Computed values

BiO2 (bismuth tetroxide) [C2/c], +3% equibiaxial strain in (100) by HSE06 hybrid DFT → calculated smallest direct gap 2.230 eV, mean in-plane stress, positive in tension 4.364 GPa [observed: unstrained BiO2 (monoclinic, C2/c): optical gap 2.0 eV (powder, UV-Vis diffuse reflectance)]
Nb4Mo3Ni2 [P-3m1], uniaxial ε_[1-100] = -2.25%, ε⊥ = 0 by r²SCAN+SOC → calculated band gap 0.0 eV
TiAlO3 [Pnma], +4.5% biaxial strain in the (001) plane by r2SCAN meta-GGA → density of states within about 0.4 eV of the Fermi level 0.253 states/eV per atom, spin polarisation near the Fermi level 99.88 %, largest spin moment on one atom 0.931 μB, energy relative to the unstrained cell 51.49 meV/atom, mean in-plane stress, positive in tension 19.13 GPa
LaAuGa6 [P4/mmm] by PET-OMAD-S (machine-learned potential) (remark: without LO-TO splitting) → highest zone-center phonon frequency 248 cm⁻¹